Calculated properties

Crystal & Symmetry & Case & Theory & Remark & Result \\
\hline
wurtzite AlN & P63mc & Be on Al's site next to Zr on Al's site, charge +1, spin 1/2, about C1 symmetry, nucleus: Zr with 5 N at 2.02 to 2.90 Å, part of the defect, 3.79 Å from the atom with the most spin & PBEsol on HSE06 geometries & the sign means little, as η is near 1 & ⁹¹Zr nuclear quadrupole coupling constant (NQCC) 16.7 MHz \\
ceria (cerium dioxide) & - & Re incorporated on the Ce sublattice, with the pure elements as reservoirs & rev-vdW-DF2 with HSE06 band edges & not checked against measurements & formation energy with the Fermi level at midgap 6.10 eV; most stable charge state with the Fermi level at midgap 3 e \\
adsorbed HCl splitting into Cl* and H* on the Al/Rh-terminated RhAl (110) facet precovered with 8.9 O per nm² & - & 1.01 nm² cell & RPBE//rev-vdW-DF2 & the surface itself rearranges; the saddle has no imaginary mode on a rigid slab; may include a further rebuilding of the surface & reverse barrier referenced to the products adsorbed separately 1.25 eV \\
gas-phase formation of Sn(CH$_3$)$_2$F$_2$ and CH$_4$ from Sn(CH$_3$)$_3$F and HF by protonolysis & - & - & transition-state theory with Eckart tunneling on ωB97M-V//ωB97X-D3(BJ) & this method missed its lab check on rates & base-10 logarithm of the limiting high-pressure rate constant k$_∞$ in cm³ molecule⁻¹ s⁻¹ at 100 °C -23.1; base-10 logarithm of the limiting high-pressure rate constant k$_∞$ in cm³ molecule⁻¹ s⁻¹ at 200 °C -21.0; base-10 logarithm of the limiting high-pressure rate constant k$_∞$ in cm³ molecule⁻¹ s⁻¹ at 300 °C -19.6; base-10 logarithm of the limiting high-pressure rate constant k$_∞$ in cm³ molecule⁻¹ s⁻¹ at 400 °C -18.6 \\